1. 3C-CSi [F-43m], Cr-on-Si substitution (Cr_Si), 3C polytype, charge 0, spin 1, about Td symmetry, nucleus: Si with 4 C at 1.89 Å, 4.36 Å from the atom with the most spin, mean of 6 alike: r2SCAN on HSE06 geometries (remark: the isotropic part lacks core polarization) ²⁹Si a_iso -0.65 MHz, b(²⁹Si) (A∥ = a + 2b) -0.21 MHz
2. the reaction Nb(CH3)3Cl2* → Nb(CH3)3Cl* + Cl* on Si-terminated NbSi2(10-12) precovered with 3.3 N(CH3)2 per nm², 1.53 nm² cell: rev-vdW-DF2 (remark: this method missed its lab check on clean surfaces' barriers; the layer rearranges into a higher form than its reference, and a lower one may exist; the surface itself rearranges; the search may have missed a lower arrangement of the layer) transition-state energy relative to the adsorbed reactant 0.34 eV
3. bare θ-TaN(0001), ending in Ta, ordered monolayer of the carboxylic acid C11H5F17O2 (R-COOH → RCOO* + ½ H2, R = 1H,1H,2H,2H-perfluorodecyl), 3.84 molecules per nm², 2 per cell: r2SCAN+rVV10 on rev-vdW-DF2 geometries (remark: not checked against measurements) surface work function prior to functionalisation 5.24 eV
4. zinc-blende AsGa, migration of the Se_As–V_As pair, path: the lowest for long-range travel, charge +2: r2SCAN meta-GGA (remark: the pair may not be bound; a rival form or path lies close; this method missed its lab check) migration volume ΔV_m = ∂E_m/∂P 9.5 Å3, rate of change of the diffusion barrier with equibiaxial tensile strain in the (001) plane, lowest value over orientations -145 meV/%, maximum ∂E_m/∂ε_biax over orientations, (001) plane, tensile strain positive 122 meV/%, (∂E_m/∂ε)_min over orientations, uniaxial stress along [110], tension positive -111 meV/%, (∂E_m/∂ε)_max over orientations, uniaxial stress along [110], tension positive 66 meV/%